Simulation summary

With DFT (r2SCAN), we obtain for MnSrSbAs (space group Imm2) a net spin moment of 0.00 μB/atom.
With DFT (r2SCAN), we obtain for Be3Co4P (space group P4/mmm) a net spin moment of 0.00 μB/atom.
With DFT-PBE, we obtain for La4SbSe2S (space group I4/mmm) a net spin moment of 0.00 μB/atom.
With DFT-PBEsol, we obtain for In2BaO4 (space group P21/m) a net spin moment of 0.00 μB/atom.
Calculations on TlPd2Rb (space group R-3m) with DFT (r2SCAN) yield a net spin moment of 0.00 μB/atom.
With DFT-PBE, we obtain for YbBaTe4 (space group P4/nbm) a net spin moment of 0.00 μB/atom.
Calculations on Nb2Bi2BaO9 (space group I4/mmm) with hybrid DFT (HSE06) yield a net spin moment of 0.00 μB/atom.
Calculations on Ir2CaH4 (space group I41/a) with DFT (r2SCAN) yield a net spin moment of 0.00 μB/atom.